ZnMn2Se4 [I41/amd], Mg substituting for Zn, 1 in 4 by SCAN (remark: doubtful: it includes the strain energy of another functional's geometry) → substitution energy -1.2 eV
CdHgSSe [R3m], V_{S}^{×}, vs. pure elements, 28 atoms/cell by DFT (PBEsol) → defect formation energy 2.1 eV
W2GeSi3 [Amm2], (010) surface, 6.9 Å film by DFT (PBE) → surface energy 2.1 J/m2
tungsten ditelluride (WTe2) [Pmn2_1], V_{W}^{×} (site 1 of 2), 24-atom cell, Te-rich growth conditions by PET-OMat-S (machine-learned potential) (remark: doubtful: it includes the strain energy of another functional's geometry) → defect formation energy 1.2 eV
zinc-blende ZnTe, Te_{Zn}^{×}, 32-atom cell, Te-rich growth conditions by MACE-MPA-0 (machine-learned potential) → defect formation energy 1.5 eV
NiAg [P-6m2], (11-20) facet, 4.0 Å thick layer by DFT (PBEsol) → surface energy 1.5 J/m2
ordered Ge1.5Si1.5N4 [P31c], Al_{Ge}, site fraction 1/6 by DFT (r2SCAN) → lattice constant a 7.981 Å, lattice constant c 5.765 Å, mean distance from the doped site to its 4 nearest neighbours 1.845 Å, change in volume per atom 0.262 %
ordered GaTe0.5Se0.5 [P3m1] by PET-OMat-S+D3(BJ) (machine-learned potential) → shear modulus (Hill average) 17.36 GPa, Young's modulus (Hill average) 43.34 GPa, elastic constant C11 77.90 GPa, elastic constant C12 22.53 GPa, elastic constant C13 11.55 GPa, elastic constant C33 34.67 GPa
1T-TaS2 [P-3m1], sheet, 1 layer by PBE+D3(BJ) → cleavage energy 0.6 J/m2
InGa5Se6, nanosheet by DFT (PBEsol) (remark: doubtful) → ionization energy 5.8 eV
ordered Mg0.5Cd0.5I2 [C2/m], nanosheet, N = 2 layers by r2SCAN+D4 → calculated smallest direct gap 3.018 eV
FeCoB [Fmmm] by DFT (r2SCAN) → net moment 1.2 μB/atom